Computed values

formula  space group  system  method  d(O–Si) at the defect [Å]  net integrated spin magnetization [Bohr magnetons]
α-quartz silicon dioxide  P3221  Hf_Si-O_i pair, defect charge -1, C1 point symmetry  DFT-r2SCAN  1.794  1